* Hf2CSe MAX phase: r2SCAN energy of formation -1.3 eV/atom
* ZrTi2PtO (I4/mcm): OFR2 (remark: doubtful: it includes the strain energy of another functional's geometry) energy of formation -1.6 eV/atom
* CuAlSiO4 (No. 74): LAK (remark: doubtful: it includes the strain energy of another functional's geometry) energy of formation -2.3 eV/atom
* Hf2Zr2CN3 (No. 123): r2SCAN energy of formation -1.7 eV/atom
* HfZn intermetallic (No. 129): r2SCAN energy of formation -0.2 eV/atom
* Ir7Cd (Fm-3m): PBEsol energy of formation 0.1 eV/atom
* NaBaSb (F-43m): PBEsol+D3(BJ) energy of formation -0.8 eV/atom
* Pb3GeSSe3 (Cm): PBEsol energy of formation -0.5 eV/atom
* Sc3IrRh2Ga3 (P-62m): r2SCAN energy of formation -0.9 eV/atom
* HfTiZnCu (P4mm): optB88-vdW (remark: doubtful: it includes the strain energy of another functional's geometry) energy of formation -0.1 eV/atom
* VPt intermetallic (No. 221): PBEsol energy of formation -0.2 eV/atom
* Zn2CdAl2 intermetallic (No. 139): PBEsol energy of formation 0.1 eV/atom